First-principles data

Zr2Nb3Fe (R-3m), Sc substituting for Nb, 16.7% Sc / r2SCAN / average DOS within approximately ±0.4 eV of the Fermi level 0.869 states/eV per atom